Ni5Ti3O12 (nickel titanium oxide) in R3, No. 146 by r²SCAN+U (remark: the magnetic order is undecided) => maximum on-site magnetic moment 1.69 μ_B, Js 0.24 T, E(lowest non-FM order) − E(FM) 0.0 meV per magnetic atom
Zn4Zr3TiN8 (zinc zirconium titanium nitride) in P3m1, No. 156 by r2SCAN => optical dielectric constant calculated with r2SCAN 8.45
Lu5Zr2TiN8 (lutetium zirconium titanium nitride) in R-3m, No. 166 by r2SCAN => modulus of rigidity (G) 165 GPa, tensile modulus 394 GPa
Sr2AlWO6 (strontium aluminum tungsten oxide) in Fm-3m, No. 225 by r²SCAN+rVV10 => maximum on-site magnetic moment 0.45 μ_B, Js 0.10 T, Fermi-level spin polarization magnitude 100 %, E(lowest non-FM order) − E(FM) 31 meV per magnetic atom
KSr2BiTi4O12 in P4mm, No. 99 by r2SCAN => V/N 12 A^3/atom
ScHf3Be4Ge4 (scandium hafnium beryllium germanide) in P-3m1, No. 164, (11-28) surface plane by PBEsol => surface formation energy 2.0 J/m²
ordered CuSe0.5S0.5 in P-4m2, No. 115 by r²SCAN+rVV10 => net magnetization 0.0 μ_B/atom
ZnSc6N4 (zinc scandium nitride) in I4/mmm, No. 139 by r2SCAN => 300 K resistivity of 8-nm-wide square nanowires calculated with the r²SCAN functional 35.5 micro-ohm cm
Co3Mn10N13 (cobalt manganese nitride) in C2/m, No. 12 by r2SCAN => modulus of rigidity (G) 125 GPa, tensile modulus 320 GPa
Lu5CN4 in P4/nmm, No. 129 by r2SCAN => net magnetization 0.0 μ_B/atom
SrPtBi in P-6m2 by r²SCAN+rVV10 => crystallographic density Dx 9.89 g/cm3, energy relative to competing phases 42 meV per atom, cohesive energy per atom 4.36 eV atom⁻¹, total DOS at the Fermi energy 0.44 per eV per atom
LiTi2CO2 in P-3m1, No. 164, spin-orbit: if heavy by phonons alone in r²SCAN, at 300 K => electron-phonon resistivity ρe-ph at T = 300 K 24.06 micro-ohm cm, electron MFP at 300 K (r²SCAN, incl. SOC correction if any) 6.7 nm
NbZn2Ga in P42/mmc, (113) surface by r2SCAN => work function 4.3 eV
(SF3)(BF4) in I23, No. 197 by HSE06+D3 => calculated minimum direct band gap 7.89 eV, crystallographic density Dx 1.22 g/cm3, energy relative to competing phases 18 meV per atom
intermetallic Y3Au3Bi4 in I-43d, No. 220, temperature: 300, bands: hse06, carriers: holes, doping: 19 by phonons at Γ and the response to a field (r²SCAN+rVV10) => ε_static as supplied to AMSET 37.7, effective phonon energy for polar optical scattering 14 meV
CsHfZrN3 in P3m1, temperature: 300 by Boltzmann equation in PET-MAD, on a structure that the potential relaxed and DFT didn't => direction-averaged lattice thermal conductivity at 300 K from the phonon BTE with a machine-learning interatomic potential 7.83 W/(m K), BTE-calculated κ_latt in the direction of easiest heat flow at 300 K (ML interatomic potential) 9.81 W/(m K), lattice thermal conductivity along the least conductive direction at 300 K (BTE, machine-learned potential) 3.87 W/(m K), κL,max/κL,min at 300 K (MLIP, BTE) 2.53, orientation-averaged phonon thermal conductivity at 300 K excluding phonon-isotope scattering (BTE with MLIP force constants) 7.87 W/(m K), wave-like tunneling fraction of κL at 300 K from the Boltzmann transport equation with a machine learning potential 2.37 %
Cu11CoIn4S16 in P-4m2 by r²SCAN+rVV10 => ωp,min over all directions 2.64 eV, largest principal plasma frequency 2.67 eV, plasma energy along the a direction 2.64 eV, plasma frequency along the b axis 2.64 eV, plasma frequency along the c axis 2.67 eV, root mean square Fermi velocity 2.83 10⁵ m/s
intermetallic LuZrCdTl5 in P4mm, No. 99 by r2SCAN (remark: the magnetic order is undecided) => net magnetization 0.1 μ_B/atom
LuCuZnAs2 in P3m1, temperature: 900, bands: hse06, carriers: electrons, doping: 19 by perturbation theory (r²SCAN) => high-frequency dielectric constant used as input to AMSET 16.4
Sc2ZrC4 (scandium zirconium carbide) in P4/mmm, No. 123, spin-orbit: if heavy by r²SCAN with the coupling to phonons => linear specific heat coefficient γel (r2SCAN, incl. any SOC correction) 7.40 mJ/(mol K²)
intermetallic Th3Ni4In13 in Pm-3n, No. 223 by r2SCAN => ⟨ε2^inter⟩ (λ = 800–2500 nm) 48.7, mean absorption cross section per unit volume of a small sphere in water at wavelengths from 700 to 1350 nm 3.7 μm² per μm³, mean absorption cross section per unit volume of a small sphere in water at wavelengths from 400 to 700 nm 12.3 μm² per μm³
Cs2Au3 in R-3m by r²SCAN+rVV10 => enthalpy of formation -0.2 eV atom⁻¹
Ba2Mg4Bi3Sb in P3m1, (01-11) surface by r2SCAN => surface formation energy 0.5 J/m²
Ag2Hg3Ge3S6 in I-4m2, No. 119 by r²SCAN+rVV10 => enthalpy of formation -0.2 eV atom⁻¹
ZrRuTe in F-43m by r2SCAN => crystallographic density Dx 8.53 g/cm3, energy relative to competing phases -53 meV per atom, cohesive energy per atom 5.58 eV atom⁻¹
Ba3CeSe7 (barium cerium selenide) in Imm2, No. 44 by r²SCAN+rVV10 => crystallographic density Dx 5.39 g/cm3, energy relative to competing phases -2 meV per atom, cohesive energy per atom 4.58 eV atom⁻¹
LaTa2O5N in P21, No. 4 by r2SCAN => bulk modulus B 178 GPa
Pa3Ge in Pm-3m by PBEsol => enthalpy of formation -0.3 eV atom⁻¹
M'-YTaO4 by r²SCAN with the gap of HSE06, with independent particles => extinction coefficient k of the film at 365 nm 0.00, film n at 365 nm 2.13
Ni3Hf7S14 (nickel hafnium sulfide) in P-3, No. 147, temperature: 300, bands: hse06, doping: 20 by Boltzmann transport at a constant relaxation time (r²SCAN's bands fitted to HSE06's, with spin-orbit coupling) => constant-relaxation-time thermoelectric power for 10²⁰ electrons/cm³ at 300 K -126 μV K⁻¹, electron m*_cond at n = 10²⁰ cm⁻³ and 300 K 0.43 m0, Nv*K* for electrons (n = 10²⁰ cm⁻³, T = 300 K) 3.8, peak thermoelectric power factor (PF) for electrons at 300 K with a constant relaxation time of 10 fs 10.7 μW/(cm K²), maximum n-type power factor along the best axis at 300 K (τ = 10 fs) 13.4 μW/(cm K²), n-type power factor anisotropy at 300 K (best-axis peak over worst-axis value at the same doping) 1.4
Al6TeO12 in C2/m, No. 12 by Boltzmann equation in r²SCAN => lattice thermal conductivity anisotropy ratio κ_max/κ_min at 300 K (BTE, r2SCAN) 1.67, smallest principal value of the lattice thermal conductivity tensor at 300 K calculated with the r²SCAN functional 9.20 W/(m K), r2SCAN BTE mode-averaged phonon linewidth normalized by frequency at 300 K 0.83 %, mean κ_lat at T = 300 K obtained by solving the phonon Boltzmann equation with r2SCAN force constants 12.30 W/(m K)
Sc7Ti2TaN10 in P-1, (-221) surface by r2SCAN => surface formation energy 1.4 J/m²